DFT results

| compound | space group | case | theory | remark | result |
|---|---|---|---|---|---|
| BaCu₂As₂ | P4/nmm, tetragonal | shear strain of +3.6% between the [001] and [100] directions | PET-OMAD-S (machine-learned potential) | - | elastic strain energy 3.925 meV per atom; shear stress τ 1.860 GPa |
| NiCuTe | F-43m, cubic | under 10 GPa | SevenNet-l3i5 (machine-learned potential) | without LO-TO splitting | ω_max(Γ) 199 cm⁻¹ |